First-principles data

amorphous InGaZnO4, O atom (bonded to 1 In and 3 Zn at 1.93 to 2.16 Å), defect-free, quenched sample 5 by LAK on r2SCAN geometries (remark: such values missed their lab check; a learned potential made the glass) → quadrupole coupling C_Q of ¹⁷O 1.50 MHz